## mono-F-terminated Si(111), one F per top-layer Si, etch step (*Si)3SiF + H(g) → (*Si)2SiHF + *Si• (H• breaking the Si-Si back bond), 1.15 nm² surface cell
rev-vdW-DF2//r²SCAN+rVV10 results
remark: not checked against measurements
adsorption energy before reaction (negative if bound): -0.05 eV

## α-cristobalite SiO2(101) with 4.9 single Si-OH groups per nm², reaction O-Mo(NtBu)2(NMe2)* + H → O-Mo(NtBu)2* + HNMe2 (ligand's removal by a hydrogen atom; following O-H* + Mo(NtBu)2(NMe2)2 → O-Mo(NtBu)2(NMe2)* + HNMe2; the grafted Mo is bonded to one O of the surface), 1.63 nm² surface cell
RPBE//r²SCAN+rVV10 results
remark: not checked against measurements; the surface has already gained unpaired spins
adsorption energy before reaction (negative if bound): -0.42 eV